Simulation summary

amorphous Ga-Zn oxide (Ga:Zn = 5:1), Zn atom (bonded to 5 O; to 4 O without the defect; 3.92 Å from the defect) at interstitial H (charge -1; as H on metal; nearest metals Ga at 1.5 Å, Ga at 2.4 Å, Ga at 2.6 Å, Ga at 3.0 Å and Ga at 3.1 Å) by LAK on r2SCAN geometries (remark: such values missed their lab check; a learned potential made the glass; usually not the lowest form at this charge; the sign means little, as η is near 1) → quadrupole coupling C_Q of ⁶⁷Zn -31.7 MHz
α-cristobalite SiO$_{2}$ (101) with silanol number α$_{OH}$ = 4.9 nm⁻² (single silanols), O atom (in C4H12NO3Si; bonded to 2 O; accepting an H bond from O) of the adsorbed product of the step O-SiH2(NEt2)* + O3 → O-SiH2(NEtCHMe-OOOH)* (earlier: SiH2(NEt2)2 binds at O-H and loses NEt2 as HNEt2), coverage 0.61 per nm² by HSE06 ΔSCF on r2SCAN+rVV10 geometries (remark: its lab check passed, but had no case like this; the product may have lower forms; less sure, as electrons probably drifted into a level that the hole pulls down) → core-level O 1s binding energy (from the vacuum level of the adsorbate-free surface, calibrated to one measured line) 540.84 eV, core-level O 1s binding-energy shift (relative to the substrate's own line) 2.89 eV